First-principles data

Within a calculation of effective masses (r²SCAN on HSE06's structure, without spin-orbit coupling), BaGeLi$_2$O$_4$ (No. 121) is found to have a magnitude of the exchange splitting of the valence band edge of 0.00 eV.